- fluorinated w-ZnO(10-10), 11.9 F nm⁻², surface Zn atom (bonded to 3 F and O, and to Cl of the adsorbate; 1.4 Å below the adsorbate-free surface's top heavy atom) beside intact adsorbed HfCl4, adsorbed at a surface density of 0.75 × 10¹⁴ per cm²: r2SCAN+rVV10 (remark: the surface is metastable, as it has a lower form; at best metastable, as a reacted form is lower; a bond of the surface opens) shortest bond length Zn-F 1.94 Å, longest bond length Zn-F 2.04 Å, bond length Zn-O 2.09 Å, bond length Zn-Cl (to the adsorbate) 2.47 Å